Computed values

| crystal | case | method | remark | non-dissociative adsorption energy (negative if bound) [eV] |
|---|---|---|---|---|
| aminated m-HfO2(001) with 3.8 bridging NH2/nm² and 3.8 bridging OH/nm² | tricarbonyl(trimethylenemethane)ruthenium adsorbed, lateral cell area: 1.06 nm² | ωB97M-V//r2SCAN+rVV10 | not checked against measurements; a lower, reacted state exists; the slab has a lower form | -0.74 |